DFT results

HSE06 on r2SCAN geometries run on amorphous InGaZnO4 (cooled at 270 K/ps), O atom (bonded to 2 In and 1 Zn; 2.67 Å from the defect) at interstitial H (charge -1; as H on metal; nearest metals Zn at 1.7 Å, In at 1.8 Å, Ga at 3.0 Å, Zn at 3.0 Å and Ga at 3.5 Å) (remark: such values missed their lab check; a learned potential made the glass; usually not the lowest form at this charge) finished: quadrupole coupling C_Q of ¹⁷O = 5.60 MHz